DFT results

crystal	case	method	minimum C-Ru internuclear distance [Å]	Bader partial charge on the C solute [e]	volume of the Voronoi polyhedron around the C solute [Å3]
interstitial C at the asymmetric 53° grain boundary (12 -10 -2 3)/(-4 -6 10 13) in hcp Ru	site ranked 1 of 123 from the most stable by a learned potential, 0.77 solute atoms per nm²	DFT (r2SCAN)	2.05	-0.85	10.0